| crystal | system | method | remark | trapping energy of the defect at the domain wall, positive if attractive [eV] | absolute energy difference between the two domains [eV] |
|---|---|---|---|---|---|
| substitutional F_O defect at the (010) 180° domain wall of Pca2_1 Hf₀.₅Zr₀.₅O₂ | with the tetragonal pattern reversed and the polar layers in register, which is locally Pbca, cations ordered in planes that alternate along c, charge +1, defect at (0.25, 0.25, 0.25) of the non-polar parent's cell, 4-fold O site, one defect per 53 Å² of wall | PBEsol on r2SCAN+rVV10 geometries | not checked against measurements; uncorrected for its images' field, which can attract the wall | 0.001 | 0.009 |